DFT results

Q: What does PET-OMat-S (machine-learned potential) give for NbSi5TaW2 (Cm)?
A: The volume is 15.0 Å³/atom.

Q: What does PET-OMAD-S (machine-learned potential) give for ordered Ba0.5Sr0.5HfO3 (P4/mmm)?
A: The volume is 14.0 Å³/atom.

Q: What does HSE06@PBE give for MgInAlO4 (Imma) (+1% uniaxial strain along [001])?
A: The calculated smallest direct gap is 4.286 eV.

Task: estimate the DFT (PBEsol) result for HfO5W (Pm) ((100) plane strained biaxially by +3%, remaining dimensions unchanged).
Answer: mean distance to the nearest neighbour 1.921 Å, shortest distance from W to its first shell of neighbours 1.802 Å and longest distance from W to its first shell of neighbours 2.047 Å

Q: What does r2SCAN meta-GGA give for ordered TiGe0.25Si1.75 (C2)?
A: The density of states within about 0.4 eV of the Fermi level is 0.341 states/eV per atom.

Q: What does HSE06@PBE give for ordered AlP0.5Sb0.5 (P3m1) (-3% [11-20] uniaxial strain, lateral dimensions fixed)?
A: The calculated smallest direct gap is 0.827 eV.

Task: estimate the DFT (PBE) result for MoN8Nb7 (Pmm2) (biaxial ε_∥ = -0.8%, (010) plane).
Answer: lattice constant a 2.948 Å, lattice constant b 11.19 Å, lattice constant c 5.104 Å, density 8.470 g/cm³, mean distance to the nearest neighbour 2.192 Å and shortest distance from N to its first shell of neighbours 2.173 Å

Q: What does DFT (PBEsol) give for Sn2ZrTiO6 (Pmm2) (+3% uniaxial strain along [010])?
A: The volume is 13.6 Å³/atom.

Task: estimate the DFT (PBEsol) result for Li5PS4Cl2 (Amm2) (-0.5% biaxial strain in the (001) plane).
Answer: hole mass (harmonic mean over directions) 1.312 m_e, energy relative to the unstrained cell 0.227 meV/atom and mean in-plane stress, positive in tension -0.343 GPa

Q: What does r2SCAN meta-GGA give for rosiaite (lead metaantimonate) (biaxial ε_∥ = +1.6%, (10-10) plane)?
A: The calculated smallest direct gap is 3.031 eV.

Q: What does DFT (PBEsol) give for TiV4Mo (F-43m)?
A: The lattice constant a is 6.959 Å, the density is 6.850 g/cm³, the mean distance to the nearest neighbour is 2.600 Å, the shortest distance from V to its first shell of neighbours is 2.458 Å and the longest distance from V to its first shell of neighbours is 2.463 Å.

Q: What does HSE06@PBE give for Li7O6Sb (R3) (+2.4% [1-100]/[11-20] shear strain)?
A: The calculated smallest direct gap is 5.562 eV.

Task: estimate the PET-OMat-S (machine-learned potential) result for Cs2AuLuI6 (P4/mmm).
Answer: energy of formation -1.25 eV/atom

Q: What does WC give for LiBeBi (P4/nmm)?
A: The mean electron mass is 0.30 m_e.

Q: What does MACE-MPA-0 (machine-learned potential) give for MgPb2S2Se (Imm2) (biaxial ε_∥ = +0.5%, (100) plane)?
A: The energy relative to the unstrained cell is 0.385 meV/atom and the mean in-plane stress, positive in tension is 0.485 GPa.

Task: estimate the r2SCAN meta-GGA result for PbSi6Sn (R3m) (remark: doubtful: so small a gap may close between the k-points).
Answer: calculated band gap 0.07 eV